Computed values

Q: What does PET-OMAD-S (machine-learned potential) give for B2Al3P3Sb2 (R3m)?
A: The formation energy is 0.0 eV/atom.

Task: estimate the r2SCAN result for CsRbPdCl4 (Pmmm).
Answer: formation energy -1.6 eV/atom

Task: estimate the PBEsol result for CsCuCl₂ (P4/nmm).
Answer: formation energy -1.2 eV/atom

Task: estimate the r²SCAN+rVV10 result for PbCdS2 (P3m1).
Answer: formation energy -0.7 eV/atom

Task: estimate the PBEsol result for KCdTlCl₆ (P312).
Answer: formation energy -1.2 eV/atom

Q: What does LDA give for Au2AsPSe8 (P1)?
A: The formation energy is 0.0 eV/atom.

Task: estimate the PBEsol result for YNi₂Cu₄ (I4/mmm).
Answer: formation energy -0.2 eV/atom

Task: estimate the PBEsol result for Hg4ZnSe2Te3 (Imm2).
Answer: formation energy -0.2 eV/atom

Task: estimate the r2SCAN result for ordered Ti₀.₅Zr₀.₅VSi (I4mm).
Answer: formation energy -0.7 eV/atom

Q: What does r2SCAN give for GaBAsSb (P3m1)?
A: The formation energy is 0.2 eV/atom.

Task: estimate the optPBE-vdW result for WHfSi2 (P21/m).
Answer: formation energy -0.3 eV/atom

Q: What does PBEsol give for Rb₂SnH₆ (Fm3̄m)?
A: The formation energy is 0.0 eV/atom.

Task: estimate the WC result for HfCuRhIn (F-43m).
Answer: formation energy -0.4 eV/atom

Q: What does PET-MAD-S 1.6 (machine-learned potential) give for Mg₂CdSn₂Te₅ (R3m)?
A: The formation energy is -0.5 eV/atom.

Q: What does rSCAN give for Cu2Au (Immm)?
A: The formation energy is 0.0 eV/atom.

Q: What does r²SCAN+SOC give for KInSTe (Cc)?
A: The formation energy is -1.0 eV/atom.

Task: estimate the LDA result for Na₂YBiTe₂Se₂ (P2/m) (remark: doubtful: it includes the strain energy of another functional's geometry).
Answer: formation energy -1.0 eV/atom

Q: What does rMS-RPBEl give for InAg6Al (P4/mmm)?
A: The formation energy is -0.1 eV/atom.

Task: estimate the BEEF-vdW result for Sr₆Cu₂AuBi₃ (Immm).
Answer: formation energy -0.6 eV/atom

Q: What does r2SCAN give for MgCd2HgSe4 (I-42m)?
A: The formation energy is -0.8 eV/atom.

Task: estimate the r2SCAN result for PtAlSn (F-43m).
Answer: formation energy -0.7 eV/atom

Q: What does PBEsol give for ZrHfRu2 (Fm-3m)?
A: The formation energy is -0.7 eV/atom.

Task: estimate the optB88-vdW result for W₂NbIr (P4₂/mmc) (remark: doubtful: it includes the strain energy of another functional's geometry).
Answer: formation energy -0.1 eV/atom

Q: What does r2SCAN give for silver(II) triflate (P1̄) (remark: doubtful: it includes the strain energy of another functional's geometry)?
A: The formation energy is -1.4 eV/atom.